formula; case; theory; remark; O 1s XPS binding energy shift (initial-state approximation) referenced to the mean of all O sites in the defect-free film [eV]; initial-state O 1s core-level binding energy shift relative to the same atom in the defect-free structure [eV]
reduced-density amorphous InGaZnO4 (ρ = 5.53 g cm⁻³); "O atom (bonded to 1 In, 1 Ga and 2 Zn; 2.89 Å from the defect) at interstitial H (charge -1; as H on metal; nearest metals Zn at 1.6 Å, Zn at 1.7 Å, In at 2.3 Å, Ga at 3.3 Å and Zn at 3.5 Å)"; r²SCAN; "not checked against measurements; a learned potential made the glass; usually not the lowest form at this charge; without the cell's charged background, about 0.2 eV higher per unit of positive charge; with the core hole its sign may differ"; 0.43; -0.33